DFT results

At the MS1 level, Sc<sub>6</sub>MoO<sub>12</sub> (R-3, #148) shows a calculated minimum direct band gap of 2.842 eV.